Crystal, Space group, Theory, Dominant hopping parameter t for the frontier d bands [eV], Energy spread of the frontier d-orbital levels [eV], Frontier d-band width W [eV], Dimensionality of the strong-hopping network
SrCaV2O6, "Pmc2_1, No. 26", r2SCAN meta-GGA, 0.281, 0.02, 2.31, 3